DFT results

MnFe2Ni5 (space group C222); PBEsol; a-axis length: 4.923 Å; b lattice parameter: 7.119 Å; c lattice constant: 4.955 Å